At the LAK level, tetragonal Mo₃B₂ (No. 127) (r2SCAN-relaxed structure) shows a product ρλ of resistivity and mean free path (constant mean free path, along a) of 8.24 ×10⁻¹⁶ Ω m², a product ρλ of resistivity and mean free path (constant mean free path, along c) of 10.0 ×10⁻¹⁶ Ω m² and a product ρλ of resistivity and mean free path (constant mean free path, from the conductivity's mean over directions) of 8.76 ×10⁻¹⁶ Ω m². At the RPBE level, cubic Al (No. 225) (constant hydrostatic P = 8 GPa, tension ∥ [111], other σ_ij relaxed, σ and ε referenced to the state under P alone) shows a true tensile stress (at 1% tensile strain) of 1.31 GPa, a true tensile stress (at 2.5% tensile strain) of 3.13 GPa, a true tensile stress (at 5% tensile strain) of 5.85 GPa, a true tensile stress (at 7.5% tensile strain) of 8.27 GPa, a true tensile stress (at 10% tensile strain) of 10.4 GPa and a true tensile stress (at 12.5% tensile strain) of 12.1 GPa. At the r²SCAN-D4//ωB97X-D3(BJ) level, electron-impact polar dissociation of GaF gas to F⁻ + Ga⁺ (remark: not checked against measurements) shows a thermochemical threshold energy at 0 K of 8.87 eV. According to ωB97X-D3(BJ), the TS of the ligand exchange MoO₂Cl₂(g) + SiH₂I₂(g) → MoO₂ClI(g) + SiH₂ClI(g) (singlet PES) has a magnitude of the imaginary frequency of 110 cm-1 and a total Hirshfeld charge on the first reactant's atoms of -0.07 e. At the LDA level, antipolar orthorhombic (Pbca) HfO2 with Te on 3.12% of the cation sites (stress-free, one quasi-random Hf31TeO64 cell) (remark: not checked against measurements) shows a shortest edge of the pseudocubic cell of 4.958 Å, a middle edge of the pseudocubic cell of 5.011 Å and a longest edge of the pseudocubic cell of 5.184 Å. According to r²SCAN molecular dynamics, one impact of a neutral 8 eV He atom on pristine W(100) (incidence along the surface normal, impact parameters of 1.81 Å and 1.89 Å with respect to two first-layer W atoms, surface temperature 0 K, depth counted downward from the top host atom) (remark: one trajectory, not a mean) has a kinetic energy of the slab (at 26.5 fs) of 0.23 eV, a kinetic energy of the slab (at 33.8 fs) of 0.58 eV, a kinetic energy of the slab (at 45.9 fs) of 1.12 eV, a kinetic energy of the slab (at 55.9 fs) of 1.01 eV, a kinetic energy of the slab (at 60 fs) of 0.86 eV and a kinetic energy of the slab (at 67.7 fs) of 0.57 eV. At the PBE0-D3(BJ) level, gaseous Mg(EtCp)2 shows a dipole moment of 0.65 D, a HOMO energy of -6.04 eV, a theoretical HOMO-LUMO gap of 5.79 eV, a zero-point energy of 735.8 kJ/mol, a standard entropy at 298 K of 509 J/(mol K) and a harmonic wavenumber of the strongest infrared band of 776 cm-1. At the r2SCAN level, the recoil ejection of N from the surface of bare AlN(10-10) (kick 50° from the outward normal at a random open azimuth to the N atom, which has 3 N-Al bonds to the surface and is outermost, 0.93 nm² cell at 0 K) shows a mean length of its N-Al bonds to the surface (before the kick) of 1.80 Å, a Bader charge of the kicked N (before the kick) of -2.31 e and a mean Bader charge of the Al bonded to it (before the kick) of 2.37 e. According to LDA, wurtzite AlN co-doped with Li (16.7% of cation sites) and Ta (16.7% of cation sites) (unstressed, disorder represented by a single Al₃₂Li₈Ta₈N₄₈ quasirandom cell) (remark: the same calculation in r2SCAN+rVV10 missed its lab check) has an optical permittivity perpendicular to c of 5.78 and an optical permittivity along c of 6.33. At the rev-vdW-DF2 level, an ordered monolayer of the phosphonic acid C8H19O3P (R-PO(OH)2 → RPO3* + H2, R = octyl) on bare Mo(110) (4.77 molecules per nm², 1 per cell) (remark: not checked against measurements) shows a reaction energy per molecule (from the uncoated surface and the gas, negative if favourable) of -3.77 eV, a reaction energy per area (from the uncoated surface and the gas, negative if favourable) of -18.0 eV/nm² and a work function of the uncoated surface of 4.83 eV. At the r²SCAN + SOC level, cubic Cs₂AgAuCl₆ (No. 225) (r2SCAN-relaxed structure) (remark: without dispersion, so weakly bound layers or chains may lie too far apart) shows a ballistic conductance per area (across the (001) plane) of 0.176 ×10¹⁵ S/m², a ballistic conductance per area (across the (110) plane) of 0.201 ×10¹⁵ S/m² and a ballistic conductance per area (across the (111) plane) of 0.202 ×10¹⁵ S/m². At the rev-vdW-DF2 level, outward diffusion of N at the Si-terminated tetragonal MoSi2(112) surface (1.2 N atoms/nm², from its most stable site up to 2.15 Å deep to that on the surface) (remark: not checked against measurements) shows an overall barrier (without zero-point energy) of 0.44 eV, a zero-point correction to the barrier of -0.03 eV and a rate prefactor (300 °C) of 9.2e+12 s⁻¹. At the r2SCAN level, the intrinsic stacking fault lying in the (111) plane of random substitutional fcc Ag₀.₈₃₃Mg₀.₁₆₇ (unsegregated) (remark: rough) shows an expansion normal to the fault of 0.03 Å. At the r2SCAN level, interstitial H in amorphous In-Ga oxide (In:Ga = 1:5) (180-atom sample no. 3, Fermi level at the conduction band minimum, against ½H2) (remark: a learned potential made the glass; not checked against measurements; includes a lasting rearrangement of the glass) shows a formation energy at the most stable site (charge -1, as a hydroxyl beside two trapped electrons) of 0.55 eV. At the r²SCAN-D4//ωB97X-D3(BJ) level, the gas-phase dissociative electron attachment e⁻ + Si(O)HMe → Si(O)Me⁻ + H (remark: not checked against measurements) shows a thermochemical threshold energy at 0 K of 1.72 eV. According to RPBE ΔSCF on r²SCAN+rVV10 geometries, a surface Ru atom (bonded to 6 Al and 4 Ru, and to Cl of the adsorbate; 0.1 Å above the adsorbate-free surface's top heavy atom; one of 2 alike) beside intact adsorbed SiH2Cl2 on bare RuAl(110) (coverage 1.00 per nm²) (remark: its lab check passed, but had no case like this; at best metastable, as a reacted form is lower) has a core-level Ru 3d5/2 binding-energy shift (relative to the substrate's own line) of -0.01 eV.